Computed values

r²SCAN on r²SCAN+rVV10 geometries run on OH-terminated α-cristobalite SiO2(101) bearing 4.9 single Si–OH groups per square nanometer, adsorbed product of the step O-Mo(NtBu)2(NMe2)* + H2O → O-Mo(NtBu)2(OH)* + HNMe2 (earlier: Mo(NtBu)2(NMe2)2 binds at O-H and loses NMe2 as HNMe2), coverage 0.61 per nm² (remark: the product may have lower forms) finished: ΔE_vac (adsorbate-covered minus adsorbate-free surface) = -0.68 eV